{"formula": "H in place of one Al atom 2.5 Å below the Al/Sc-terminated Al3Sc(111) surface", "case": "H sits at the side of the vacancy, whose formation is included", "xc": "BEEF-vdW on rescaled rev-vdW-DF2 geometries", "remark": "the same calculation in rev-vdW-DF2 missed its lab check on pure metals; metastable, as the impurity lies lower away from the site", "substitution energy (H taken from gaseous ½ H2, Al returned to solid Al) [eV]": 1.73, "segregation energy (from the like site 4.9 Å deep, negative if this site is favored) [eV]": -0.05}
{"formula": "W in place of one Si atom in the top plane of the Mo/Si-terminated tetragonal MoSi2(110) surface", "xc": "r2SCAN+rVV10 on rescaled rev-vdW-DF2 geometries", "remark": "the same calculation in rev-vdW-DF2 missed its lab check on pure metals", "substitution energy (W taken from solid W, Si returned to solid Si) [eV]": 1.21, "segregation energy (from the like site 4.5 Å deep, negative if this site is favored) [eV]": -2.29}
{"formula": "Mo(100) with one Mo atom 3.0 Å below the surface replaced by Ti", "xc": "RPBE on rescaled rev-vdW-DF2 geometries", "remark": "the same calculation in rev-vdW-DF2 missed its lab check on pure metals", "substitution energy (Ti taken from solid Ti, Mo returned to solid Mo) [eV]": -0.84, "segregation energy (from the like site 4.6 Å deep, negative if this site is favored) [eV]": -0.33}
{"formula": "W_Ti defect at a depth of 4.6 Å in Si/Ti-terminated C54-TiSi2(131)", "case": "axes a < b < c", "xc": "r2SCAN+rVV10 on rescaled rev-vdW-DF2 geometries", "remark": "the same calculation in rev-vdW-DF2 missed its lab check on pure metals", "substitution energy (W taken from solid W, Ti returned to solid Ti) [eV]": 0.61}
{"formula": "Ta substituting for one Al atom at a depth of 5.8 Å in Al-terminated RuAl(100)", "xc": "BEEF-vdW on rescaled rev-vdW-DF2 geometries", "remark": "the same calculation in rev-vdW-DF2 missed its lab check on pure metals", "substitution energy (Ta taken from solid Ta, Al returned to solid Al) [eV]": -0.43}
{"formula": "Al in place of one N atom 0.8 Å below the N-terminated ε-TaN(10-11) surface", "case": "Al relaxes off the site", "xc": "BEEF-vdW on rescaled rev-vdW-DF2 geometries", "remark": "the same calculation in rev-vdW-DF2 missed its lab check on pure metals", "substitution energy (Al taken from solid Al, N returned to gaseous NH3 minus 3/2 H2) [eV]": 1.23, "segregation energy (from the like site 4.8 Å deep, negative if this site is favored) [eV]": -6.51}
{"formula": "B in place of one Cu atom in the top plane of the Cu(100) surface", "xc": "RPBE on rescaled rev-vdW-DF2 geometries", "remark": "the same calculation in rev-vdW-DF2 missed its lab check on pure metals", "substitution energy (B taken from gaseous BH3 minus 3/2 H2, Cu returned to solid Cu) [eV]": 0.41, "segregation energy (from the like site 5.4 Å deep, negative if this site is favored) [eV]": -0.65}
{"formula": "Mo in place of one Al atom 1.1 Å below the Al-terminated Al3Ta(110) surface", "xc": "rev-vdW-DF2", "remark": "this method missed its lab check on pure metals", "substitution energy (Mo taken from solid Mo, Al returned to solid Al) [eV]": 1.08, "segregation energy (from the like site 4.0 Å deep, negative if this site is favored) [eV]": -0.30}
{"formula": "F substituting for one Ru atom 0.8 Å beneath the stepped Ru(10-15) surface", "case": "F relaxes off the site", "xc": "rev-vdW-DF2", "remark": "this method missed its lab check on pure metals; metastable, as the impurity lies lower away from the site", "substitution energy (F taken from gaseous HF minus ½ H2, Ru returned to solid Ru) [eV]": 1.12, "segregation energy (from the like site 3.9 Å deep, negative if this site is favored) [eV]": -3.31}
{"formula": "single Ge_Si defect in the first atomic layer of Co/Si-terminated CoSi(100)", "xc": "rev-vdW-DF2", "remark": "this method missed its lab check on pure metals; the clean slab may be magnetic", "substitution energy (Ge taken from solid Ge, Si returned to solid Si) [eV]": 0.19}
{"formula": "P in place of one Si atom in the top plane of the Si-terminated IrSi(011) surface", "case": "axes b < a < c", "xc": "RPBE on rescaled rev-vdW-DF2 geometries", "remark": "the same calculation in rev-vdW-DF2 missed its lab check on pure metals", "substitution energy (P taken from gaseous PH3 minus 3/2 H2, Si returned to solid Si) [eV]": 0.03, "segregation energy (from the like site 4.5 Å deep, negative if this site is favored) [eV]": -0.46}
{"formula": "tungsten incorporated substitutionally at one site in the highest atomic plane of the stepped rhodium (211) surface", "xc": "RPBE on rescaled rev-vdW-DF2 geometries", "remark": "the same calculation in rev-vdW-DF2 missed its lab check on pure metals", "substitution energy (W taken from solid W, Rh returned to solid Rh) [eV]": 0.06, "segregation energy (from the like site 4.5 Å deep, negative if this site is favored) [eV]": 0.94}
{"formula": "Al substituting for one Si atom at a depth of 3.2 Å in Si-terminated Mo3Si(110)", "xc": "rev-vdW-DF2", "remark": "this method missed its lab check on pure metals", "substitution energy (Al taken from solid Al, Si returned to solid Si) [eV]": 0.24}
{"formula": "Al in place of one Si atom in the top plane of the Ni/Si-terminated NiSi(010) surface", "case": "axes b < a < c", "xc": "r2SCAN+rVV10 on rescaled rev-vdW-DF2 geometries", "remark": "the same calculation in rev-vdW-DF2 missed its lab check on pure metals", "substitution energy (Al taken from solid Al, Si returned to solid Si) [eV]": -0.21, "segregation energy (from the like site 5.0 Å deep, negative if this site is favored) [eV]": -0.21}
{"formula": "substitutional Ti at the Al site 4.3 Å below the Al/Rh-terminated RhAl(110) surface", "xc": "r2SCAN+rVV10 on rescaled rev-vdW-DF2 geometries", "remark": "the same calculation in rev-vdW-DF2 missed its lab check on pure metals", "substitution energy (Ti taken from solid Ti, Al returned to solid Al) [eV]": 0.37}
{"formula": "hydrogen incorporated at one Si lattice site 0.5 Å beneath the Si-terminated (112) surface of WSi2 (tetragonal)", "case": "H sits at the side of the vacancy, whose formation is included", "xc": "rev-vdW-DF2", "remark": "this method missed its lab check on pure metals; a whole plane shifted sideways, so it may depend on the slab's size", "substitution energy (H taken from gaseous ½ H2, Si returned to solid Si) [eV]": 0.72, "segregation energy (from the like site 4.4 Å deep, negative if this site is favored) [eV]": -1.49}
{"formula": "N substituting for one Si atom at a depth of 4.6 Å in Si-terminated NiSi2(111)", "case": "N relaxes off the site", "xc": "BEEF-vdW on rescaled rev-vdW-DF2 geometries", "remark": "the same calculation in rev-vdW-DF2 missed its lab check on pure metals", "substitution energy (N taken from gaseous NH3 minus 3/2 H2, Si returned to solid Si) [eV]": 2.97}
{"formula": "substitutional B at the Al site 4.2 Å below the Al/Ni-terminated NiAl(110) surface", "xc": "RPBE on rescaled rev-vdW-DF2 geometries", "remark": "the same calculation in rev-vdW-DF2 missed its lab check on pure metals", "substitution energy (B taken from gaseous BH3 minus 3/2 H2, Al returned to solid Al) [eV]": 1.31}
{"formula": "single substitutional Ni impurity in the surface plane of Ta(110)", "xc": "r2SCAN+rVV10 on rescaled rev-vdW-DF2 geometries", "remark": "the same calculation in rev-vdW-DF2 missed its lab check on pure metals", "substitution energy (Ni taken from ferromagnetic solid Ni, Ta returned to solid Ta) [eV]": -0.30, "segregation energy (from the like site 4.6 Å deep, negative if this site is favored) [eV]": -0.41}
{"formula": "single W_Si defect in the first atomic layer of Co/Si-terminated CoSi2(110)", "case": "W relaxes off the site", "xc": "RPBE on rescaled rev-vdW-DF2 geometries", "remark": "the same calculation in rev-vdW-DF2 missed its lab check on pure metals", "substitution energy (W taken from solid W, Si returned to solid Si) [eV]": 1.68, "segregation energy (from the like site 3.8 Å deep, negative if this site is favored) [eV]": 0.70}
{"formula": "Ge substituting for one Si atom at a depth of 5.3 Å in Si-terminated ZrSi2(021)", "case": "axes c < a < b", "xc": "r2SCAN+rVV10 on rescaled rev-vdW-DF2 geometries", "remark": "the same calculation in rev-vdW-DF2 missed its lab check on pure metals", "substitution energy (Ge taken from solid Ge, Si returned to solid Si) [eV]": 0.03}
{"formula": "Ta substituting for one Si atom at a depth of 4.2 Å in Si-terminated TaSi2(10-12)", "xc": "RPBE on rescaled rev-vdW-DF2 geometries", "remark": "the same calculation in rev-vdW-DF2 missed its lab check on pure metals", "substitution energy (Ta taken from solid Ta, Si returned to solid Si) [eV]": 1.78}
{"formula": "In in place of one Ir atom in the top plane of the stepped Ir(211) surface", "xc": "rev-vdW-DF2", "remark": "this method missed its lab check on pure metals", "substitution energy (In taken from gaseous InH3 minus 3/2 H2, Ir returned to solid Ir) [eV]": -4.10, "segregation energy (from the like site 4.6 Å deep, negative if this site is favored) [eV]": -2.83}
{"formula": "B in place of one Si atom 3.5 Å below the Ni-terminated δ-Ni2Si(100) surface", "case": "axes b < a < c", "xc": "r2SCAN+rVV10 on rescaled rev-vdW-DF2 geometries", "remark": "the same calculation in rev-vdW-DF2 missed its lab check on pure metals; the clean slab may be magnetic", "substitution energy (B taken from gaseous BH3 minus 3/2 H2, Si returned to solid Si) [eV]": 0.25}